Calculated properties

formula, space group, theory, formation energy [eV/atom]
orthorhombic Co2FeB, Pnma, PBE, -0.2